DFT results

1. Cu(111) with adsorbed CF$_3$C(O)$_2$CHC(O)O: rev-vdW-DF2 net atoms-in-molecules (AIM) charge of the adsorbate -2.11 e, work function change upon adsorption at one adsorbate per 1.41 nm² 0.71 eV, harmonic ν$_{max}$ of the adsorbate 3037 cm⁻¹
2. Mo((CH3)3CN)2 adsorbed on Mo(111): rev-vdW-DF2 net atoms-in-molecules (AIM) charge of the adsorbate -1.34 e, work function change upon adsorption at one adsorbate per 1.55 nm² -0.82 eV, harmonic ν$_{max}$ of the adsorbate 3024 cm⁻¹
3. H$_2$ on unpassivated, bare Rh(111), adsorbed as the whole molecule, 1.01 per square nanometre: r²SCAN+rVV10 (remark: partly dissociated, with a bond stretched by over 18%; at best metastable, as a reacted form is lower in r2SCAN+rVV10) net QTAIM charge of the adsorbate 0.01 e, adsorbate-induced work function change -0.18 eV
4. MeSO3H adsorbed on bare Co(0001), adsorbed as the whole molecule, 1.19 per square nanometre: r²SCAN+rVV10 (remark: at best metastable, as a reacted form is lower in r2SCAN+rVV10) net QTAIM charge of the adsorbate -0.09 e, adsorbate-induced work function change -0.13 eV, absolute Hirshfeld spin moment of the adsorbate 0.05 μB
5. Ti(CH3NCH2)(N(CH3)2)Cl2 adsorbed on Si/Ti-terminated C54-TiSi2(131) (axes a < b < c): rev-vdW-DF2 net atoms-in-molecules (AIM) charge of the adsorbate -1.19 e, work function change upon adsorption at one adsorbate per 1.11 nm² 0.27 eV, harmonic ν$_{max}$ of the adsorbate 3038 cm⁻¹
6. Co(CO)$_3$* on Si-terminated CoSi$_2$(111) precovered with 16.1 Si*/nm², A = 1.12 nm²: rev-vdW-DF2 net atoms-in-molecules (AIM) charge of the adsorbate -0.97 e, change in work function due to adsorption 0.23 eV, harmonic ν$_{max}$ of the adsorbate 2012 cm⁻¹
7. ZrCp(NMe2)3 adsorbed on chlorinated monoclinic HfO2(-111), with 2.3 terminal Cl and 6.9 bridging Cl per nm², coverage 0.76 per nm², intact: r²SCAN+rVV10 net QTAIM charge of the adsorbate 0.03 e, change in vacuum level on adsorption -0.18 eV
8. SiH3(NiPr2) adsorbed on AlN(0001), with NH2 on three in four of the top Al atoms and NH3 on the rest, coverage 1.00 per nm², intact: r²SCAN+rVV10 (remark: the slab has an unscreened polarization field) net QTAIM charge of the adsorbate -0.01 e, change in vacuum level on adsorption 0.43 eV
9. Ru(0001) with adsorbed CH$_2$OH: rev-vdW-DF2 net atoms-in-molecules (AIM) charge of the adsorbate -0.26 e, work function change upon adsorption at one adsorbate per 1.02 nm² -0.52 eV, harmonic ν$_{max}$ of the adsorbate 3515 cm⁻¹
10. cyclo[CH(SiI2)CHCHCHCH] adsorbed on Si-terminated NiSi2(111): rev-vdW-DF2 net atoms-in-molecules (AIM) charge of the adsorbate -1.18 e, work function change upon adsorption at one adsorbate per 1.15 nm² -0.12 eV, harmonic ν$_{max}$ of the adsorbate 3095 cm⁻¹
11. Ta(HBr)N adsorbed on N-terminated ε-TaN(10-11): rev-vdW-DF2 net atoms-in-molecules (AIM) charge of the adsorbate -0.51 e, work function change upon adsorption at one adsorbate per 1.12 nm² -0.72 eV, harmonic ν$_{max}$ of the adsorbate 2293 cm⁻¹
12. MgCp2 adsorbed on amorphous SiO2 with 4.1 Si-CH3 per nm², coverage 0.69 per nm², intact: r²SCAN+rVV10 (remark: one small patch, and a learned potential made the glass) net QTAIM charge of the adsorbate 0.02 e, change in vacuum level on adsorption 0.16 eV